PBE0-D3(BJ)//ωB97X-D3(BJ) gives the process e⁻ + CF$_{3}$CH$_{2}$CF$_{3}$ → CF$_{3}$CH$_{2}$ + CF$_{3}$⁻ (dissociative attachment, gas phase) (parent molecule: 1,1,1,3,3,3-hexafluoropropane) (remark: not checked against measurements) a 0 K thermochemical threshold energy of 2.49 eV.
ωB97M-V//ωB97X-D3(BJ) gives the gas-phase dissociative ionization e⁻ + Mo(MeCp)(CO)2(NO) → Mo(MeCp)(CO)2⁺ + NO + 2 e⁻ (remark: not checked against measurements; far from the other functionals; a ground state's spin is unsure) a 0 K thermochemical threshold energy of 9.77 eV.
B2GP-PLYP-D3(BJ)//ωB97X-D3(BJ) gives the process e⁻ + SiF$_{3}$(SH) → SiF$_{3}$ + SH⁻ (dissociative attachment, gas phase) (remark: not checked against measurements) a 0 K thermochemical threshold energy of 1.87 eV.
B2GP-PLYP-D3(BJ)//ωB97X-D3(BJ) predicts that the gas-phase dissociative electron attachment e⁻ + IrOF4 → IrF4⁻ + O (remark: not checked against measurements) has a 0 K thermochemical threshold energy of -1.23 eV.
r²SCAN-D4//ωB97X-D3(BJ) predicts that the reaction BF(NH$_{2}$)$_{2}$(g) + e⁻ → B(NH$_{2}$)$_{2}$⁻(g) + F(g) (remark: not checked against measurements) has a 0 K thermochemical threshold energy of 7.15 eV.
CCSD(T)//ωB97X-D3(BJ) predicts that the reaction SiCl$_{2}$I$_{2}$(g) + e⁻ → SiClI$_{2}$⁻(g) + Cl(g) (remark: not checked against measurements) has a 0 K thermochemical threshold energy of 1.23 eV.
r²SCAN-D4//ωB97X-D3(BJ) predicts that the gas-phase ion-pair formation e⁻ + Ga(allyl)Me → Ga(allyl)⁺ + CH3⁻ + e⁻ (remark: not checked against measurements) has a 0 K thermochemical threshold energy of 8.54 eV.
PBE0-D3(BJ)//ωB97X-D3(BJ) gives the gas-phase ion-pair formation e⁻ + WCpH2 → WH2⁺ (rearranged) + Cp⁻ + e⁻ (remark: not checked against measurements; a ground state's spin is unsure) a 0 K thermochemical threshold energy of 10.77 eV.